r2SCAN predicts that Ti2C (space group Pbcn) has a volume of 13 Å³/atom.

r2SCAN gives tetragonal TiV5Ir2 (space group #115) a volume of 14 Å³/atom.

r2SCAN gives RbCdHfF7 (space group Cmcm) a volume of 16 Å³/atom.

r2SCAN+U predicts that SrMnSi4O10 (space group P4/ncc) has a volume of 14 Å³/atom.

r2SCAN gives cubic Ca3Ni6Zn2 (space group #229) a volume of 16 Å³/atom.

r2SCAN predicts that Pd4Zn3Al2 (space group C2/m) has a volume of 14 Å³/atom.

r2SCAN gives monoclinic YWN3 (space group #12) a volume of 14 Å³/atom.

r2SCAN gives orthorhombic Nb5Zn (space group #65) a volume of 17 Å³/atom.